Calculated properties

HISS run on Zr2HgI2Br2 in C2/m, No. 12 finished: theoretical smallest direct gap = 1.194 eV, hole mass (harmonic mean over directions) = 0.950 m_e
r²SCAN+D4 run on BiInSb2S6 in Cm, No. 8 finished: theoretical smallest direct gap = 1.293 eV
mBJ run on zincblende magnesium selenide, shear strain of +1.2% between the [001] and [110] directions finished: theoretical smallest direct gap = 4.003 eV; vs lab value: unstrained MgSe (zinc blende, F-43m): band gap = 4.05 eV (300 K)
DFT (r2SCAN) run on CuBiO2 in C2/m, No. 12 finished: theoretical smallest direct gap = 1.609 eV